Simulation summary

When intermetallic MgYAg2 (Fm-3m) is calculated with WC, the atomic volume is 20.5 Å³ per atom.

We ran PET-MAD-S 1.6 (machine-learned potential) on K2CaCdBiSb (I2_12_12_1) and found that its shear modulus (VRH average) is 13.26 GPa, its Young's modulus (Voigt–Reuss–Hill average) is 32.71 GPa, its max. Γ phonon freq. (computed cell) is 204.1 cm⁻¹, its energy relative to the composition-weighted average of K2CaCdSb2 and K2CaCdBi2 in their P-4m2 forms is -1.534 meV per atom, its VRH Poisson's ratio is 0.233 and its v_L (polycrystal) is 2.955 km s⁻¹.

When GaAlSb2 (Pmm2) is calculated with r2SCAN+D3(BJ)-ATM (remark: without LO-TO splitting), the highest Γ-point phonon frequency is 334 cm⁻¹.

When intermetallic TaTi2Mo3 (P4/mmm) is calculated with PBEsol, the lowest zone-center optical phonon frequency (negative if imaginary) is 46.71 cm⁻¹, the 300 K lattice-scattering resistivity in the basal plane is 22.03 μΩ·cm, the c-axis resistivity due to electron-phonon scattering at 300 K is 24.55 μΩ·cm, the electron-phonon interaction constant lambda is 1.186 and the electron mean free path at 300 K is 2.555 nm.

We ran r2SCAN+D3(BJ)+SOC on CaO2 (Immm) and found that its atomic volume is 12.5 Å³ per atom.

When AuSbO4 (C2/c) is calculated with PBEsol, the static dielectric constant is 8.1.

We ran HSE06 on K2TeBr4I2 (I4/m) and found that its unit-cell edge length a is 7.823 Å, its c lattice constant is 11.46 Å, its mass per unit volume is 3.691 g cm⁻³ and its avg. NN distance r_NN is 2.934 Å.

We ran r2SCAN on ZrGe2O6 (P-31m) and found that its formation enthalpy is -2.44 eV per atom.

When magnesium yttrium aluminum germanide (MgYAlGe2) (P3m1) is calculated with MS-B86bl, the atomic volume is 22.0 Å³ per atom.

We ran PBEsol on calcium lanthanum sulfide (CaLaS2) (P4/mmm) (remark: without LO-TO splitting) and found that its highest Γ-point phonon frequency is 278 cm⁻¹.

We ran PBEsol on intermetallic RhPt5 (Cmmm) (-3% isotropic strain within the (010) plane) and found that its DOS within ~0.2 eV of E_F is 1.771 states/eV per atom, its E_strain is 31.46 meV per atom and its average in-plane stress (tensile positive) is -11.98 GPa.

We ran MACE-MPA-0 (machine-learned potential) on intermetallic MoRh2Cu (I4/mmm) and found that its bulk elastic modulus is 242 GPa.